DFT results

[r2SCAN+rVV10] Rh(110)/ZrO2(100)/Rh(110) heterostructure in short circuit with ZrO2 in the P42/nmc phase, 8 cation planes thick, polar-phase lattice imposed, pseudocubic Miller indices, fourfold axis in the interface plane along the polar phase's long axis, fcc rhodium strained to the film, atomically sharp single-domain model (remark: not checked against measurements): energy measured from that of the same MIM capacitor with a polar film = 48 meV per formula unit, areal interface-plus-field energy relative to the polar capacitor = 0.14 J/m^2
[RPBE on r2SCAN+rVV10 geometries] short-circuited capacitor of (001)-oriented monoclinic HfO2 (space group P21/c) with (110)-oriented platinum electrodes, 8 cation planes, clamped to the polar-phase lattice, diad axis a along the polar phase's long axis, fcc platinum electrodes lattice-matched to the film, ideally abrupt, monodomain (remark: not checked against measurements; the electrode is strained by up to 6.2%; an electrode reconstructed; an electrode reconstructed in the reference capacitor): energy measured from that of the same MIM capacitor with a polar film = -97 meV per formula unit, areal interface-plus-field energy relative to the polar capacitor = -0.20 J/m^2
[PBEsol on r2SCAN+rVV10 geometries] Ru(0001)/HfO2(100)/Ru(0001) heterostructure in short circuit with HfO2 in the P42/nmc phase, 8 cation planes thick, clamped to the polar phase's lattice, pseudocubic indices, fourfold axis in the plane along the polar phase's long axis, hcp Ru strained to fit the film, abrupt single-domain model (remark: not checked against measurements; the electrode is strained by up to 6.4%; the film's middle turned polar): energy measured from that of the same MIM capacitor with a polar film = 64 meV per formula unit